Calculated properties

SevenNet-l3i5 (machine-learned potential) predicts that L12 FeNi3 has a formation energy per atom of -0.09 eV atom⁻¹.

PBE predicts that the indium sodium oxide In3Na5O4 (Fmmm) has a formation energy per atom of -0.93 eV atom⁻¹.

PBEsol+D3 gives the indium gallium phosphide In2GaP3 (I-4m2) (remark: doubtful: it includes the strain energy of another functional's geometry) a formation energy per atom of -0.26 eV atom⁻¹.

PBEsol predicts that the lanthanum iron scandium oxide La2FeScO6 (P4/mmm) has a formation energy per atom of -2.95 eV atom⁻¹.

PBEsol predicts that MgHgSeTe (R3m) has a formation energy per atom of -0.54 eV atom⁻¹.

PET-OMat-S (machine-learned potential) gives PdMn (P4/mmm) (remark: doubtful: it relaxed to a cell whose proportions differ from the given one's by over 8%) a formation energy per atom of -0.21 eV atom⁻¹.

r2SCAN gives Sr2OCl2 (Cmmm) a formation energy per atom of -2.75 eV atom⁻¹.

WC predicts that the zirconium molybdenum nitride ZrMoN2 (P4/mmm) (remark: doubtful: it includes the strain energy of another functional's geometry) has a formation energy per atom of -1.08 eV atom⁻¹.

PBE+D3 gives In6Se5S (Cm) (remark: doubtful: it includes the strain energy of another functional's geometry) a formation energy per atom of -0.54 eV atom⁻¹.

SevenNet-l3i5 (machine-learned potential) gives the lithium cadmium zinc fluoride Li2CdZnF6 (R3) a formation energy per atom of -2.56 eV atom⁻¹.

revPBE predicts that SrRuO3 (SRO) (I4/mcm) (remark: doubtful: it includes the strain energy of another functional's geometry) has a formation energy per atom of -1.61 eV atom⁻¹.

BLYP predicts that ordered Sn0.375Ge0.625 (Cm) (remark: doubtful: it includes the strain energy of another functional's geometry) has a formation energy per atom of 0.15 eV atom⁻¹.

PBE predicts that the lead germanide PbGe15 (P3m1) (remark: doubtful: it includes the strain energy of another functional's geometry) has a formation energy per atom of 0.10 eV atom⁻¹.

SevenNet-0 (machine-learned potential) predicts that La2LuAl3O9 (Cmmm) has a formation energy per atom of -3.28 eV atom⁻¹.

PBEsol predicts that vacancy-ordered double perovskite cesium platinum iodide has a formation energy per atom of -1.04 eV atom⁻¹.

PBE+D3(BJ) predicts that the niobium molybdenum tantalum sulfide NbMo2TaS8 (P-6m2) has a formation energy per atom of -1.09 eV atom⁻¹.

PBE gives V2CN (P4/mmm) a formation energy per atom of -0.75 eV atom⁻¹.

SevenNet-l3i5 (machine-learned potential) predicts that the cesium potassium tin chloride CsKSn2Cl6 (P4/mmm) has a formation energy per atom of -1.45 eV atom⁻¹.

PBE predicts that ordered Cd0.5Zn0.5O (P-4m2) has a formation energy per atom of -1.18 eV atom⁻¹.

PET-OMAD-S (machine-learned potential) gives CsGeClI2 (Pmmm) a formation energy per atom of -1.07 eV atom⁻¹.

PBE predicts that the indium gallium antimonide InGa2Sb3 (P3m1) (remark: doubtful: it includes the strain energy of another functional's geometry) has a formation energy per atom of -0.12 eV atom⁻¹.

SevenNet-l3i5 (machine-learned potential) predicts that Al3Ga2As3Sb2 (R3m) has a formation energy per atom of -0.30 eV atom⁻¹.

SevenNet-0 (machine-learned potential) predicts that HfTiSi2O8 (Immm) has a formation energy per atom of -2.88 eV atom⁻¹.

PBE gives SrMnF4 (I4/mcm) a formation energy per atom of -3.10 eV atom⁻¹.